First-principles data

At the r2SCAN level, an In atom (bonded to 4 O and 1 H; to 5 O without the defect; 2.14 Å from the defect) at an O vacancy holding one H (charge +1; as H on metal; the missing O was bonded to 3 In; nearest metals In at 1.9 Å, In at 2.1 Å, In at 2.1 Å, Zn at 3.2 Å and Zn at 3.4 Å) in low-density a-InGaZnO$_4$ (ρ = 4.75 g/cm³) (remark: such values missed their lab check, which had only other elements; a learned potential made the glass) shows a ¹¹⁵In NQCC (C_Q) of 319 MHz and an asymmetry parameter of the nuclear quadrupole interaction of 0.09.
At the transition-state theory on ωB97M-V//r2SCAN+rVV10 level, the reaction O-Hf(NEtMe)3* + N2H4 → O-Hf(NEtMe)2(NHNH2)* + HNEtMe (co-reactant's ligand exchange; following O-H* + Hf(NEtMe)4 → O-Hf(NEtMe)3* + HNEtMe; the grafted Hf is bonded to one O and one OH of the surface) on α-cristobalite SiO$_2$(101) with 4.9 Q3 silanols (single Si-OH) per nm² (1.63 nm² simulation cell) (remark: r2SCAN+rVV10 missed its lab check on barriers; a barrierless path may exist; a higher saddle may lie on the way; a lower path may exist) shows a base-10 logarithm of the per-site rate (s⁻¹, per free site) of barrier crossing from the gas at 1 Torr and 200 °C of -2.4, a base-10 logarithm of the per-site rate (s⁻¹, per free site) of barrier crossing from the gas at 1 Torr and 300 °C of -1.9, a base-10 logarithm of the per-site rate (s⁻¹, per free site) of barrier crossing from the gas at 1 Torr and 400 °C of -1.6, a log10 of the rate constant in s⁻¹ from the adsorbed state at 100 °C of -3.2, a log10 of the rate constant in s⁻¹ from the adsorbed state at 200 °C of 0.1 and a log10 of the rate constant in s⁻¹ from the adsorbed state at 300 °C of 2.3.